Calculated properties

formula, symmetry, method, result
rhombohedral Sr2CuO2F, R-3m, r2SCAN, quadrupole coupling size (Cu) 52.0 MHz; highest NQR line (Cu) 26.0 MHz; field gradient Vzz (O) 6.41 ×10²¹ V/m²; field gradient's asymmetry (O) 0.00; quadrupole coupling size (O) 3.97 MHz; highest NQR line (O) 1.19 MHz
tetragonal SrFeZnGa2, P4/mmm, r2SCAN, quadrupole coupling size (Ga) 65.7 MHz; highest NQR line (Ga) 33.2 MHz
orthorhombic Ta2NbMoS8, Pmm2, r2SCAN+rVV10, quadrupole coupling size (Mo) 3.91 MHz; highest NQR line (Mo) 1.17 MHz
orthorhombic MgAuAl, Pnma, r2SCAN, quadrupole coupling size (Al) 3.83 MHz; highest NQR line (Al) 1.12 MHz
ZnSb, P21/c, r2SCAN+rVV10, quadrupole coupling size (Sb) 371 MHz; highest NQR line (Sb) 105 MHz
Rb3Li2VF9, C2/m, r2SCAN+U, quadrupole coupling size (V) 14.1 MHz; highest NQR line (V) 3.02 MHz
hexagonal BaMg3Ag, P63/mmc, r2SCAN, quadrupole coupling size (Mg) 5.99 MHz; highest NQR line (Mg) 1.66 MHz
monoclinic TiPdAu4, P21/m, r2SCAN, quadrupole coupling size (Pd) 147 MHz; highest NQR line (Pd) 44.0 MHz
tetragonal Ti4InGa5, P4/m, r2SCAN, quadrupole coupling size (In) 210 MHz; highest NQR line (In) 35.0 MHz
CaEu2ReO6, P21/c, r2SCAN, quadrupole coupling size (Re) 390 MHz; highest NQR line (Re) 105 MHz
triclinic KNi3AlSi3O10(OH)2, P1, r2SCAN+U, quadrupole coupling size (Al) 1.53 MHz; highest NQR line (Al) 0.458 MHz
tetragonal LaNiRhGaP, P4/nmm, r2SCAN, quadrupole coupling size (Ga) 8.78 MHz; highest NQR line (Ga) 4.39 MHz; field gradient Vzz (P) 1.28 ×10²¹ V/m²; field gradient's asymmetry (P) 0.00
monoclinic Zn2(O2)F4, C2/m, r2SCAN+rVV10, quadrupole coupling size (O) 8.87 MHz; highest NQR line (O) 2.66 MHz
tetragonal Ba2ZrSe4, I4/mmm, r2SCAN+rVV10, quadrupole coupling size (Zr) 2.75 MHz; highest NQR line (Zr) 0.826 MHz
orthorhombic AmIBr, Pnma, r2SCAN+rVV10, quadrupole coupling size (Br) 42.6 MHz; highest NQR line (Br) 21.5 MHz
tetragonal ZrAl, P4/mmm, r2SCAN, quadrupole coupling size (Al) 9.51 MHz; highest NQR line (Al) 2.85 MHz
tetragonal Ba2MgAu4Ga3, P-4m2, r2SCAN, quadrupole coupling size (Mg) 6.53 MHz; highest NQR line (Mg) 1.96 MHz
tetragonal Cs5CoO2Te, P4/mmm, r2SCAN+rVV10, quadrupole coupling size (O) 0.528 MHz; highest NQR line (O) 0.158 MHz; field gradient Vzz (Te) -0.92 ×10²¹ V/m²; field gradient's asymmetry (Te) 0.00
monoclinic LaNbO4, P2/c, r2SCAN, quadrupole coupling size (Nb) 84.8 MHz; highest NQR line (Nb) 14.1 MHz
monoclinic Sr2ZnWO6, P21/c, r2SCAN, quadrupole coupling size (Zn) 1.01 MHz; highest NQR line (Zn) 0.301 MHz; field gradient Vzz (W) 1.42 ×10²¹ V/m²; field gradient's asymmetry (W) 0.63
hexagonal La3MnFeS7, P63, r2SCAN, quadrupole coupling size (Mn) 4.28 MHz; highest NQR line (Mn) 1.28 MHz; field gradient Vzz (Fe) -0.45 ×10²¹ V/m²; field gradient's asymmetry (Fe) 0.00
monoclinic La4Cu2ZnMoO12, C2/m, r2SCAN+U, quadrupole coupling size (Zn) 46.9 MHz; highest NQR line (Zn) 12.8 MHz; field gradient Vzz (Mo) -6.52 ×10²¹ V/m²; field gradient's asymmetry (Mo) 0.58; quadrupole coupling size (Mo) 3.47 MHz; highest NQR line (Mo) 0.983 MHz
NbMoO4, Cmmm, r2SCAN+U, quadrupole coupling size (Mo) 2.44 MHz; highest NQR line (Mo) 0.733 MHz
orthorhombic CaLaZnSi3, Fmmm, r2SCAN, quadrupole coupling size (La) 8.82 MHz; highest NQR line (La) 1.84 MHz; field gradient Vzz (Zn) 3.20 ×10²¹ V/m²; field gradient's asymmetry (Zn) 0.32; quadrupole coupling size (Zn) 9.44 MHz; highest NQR line (Zn) 2.78 MHz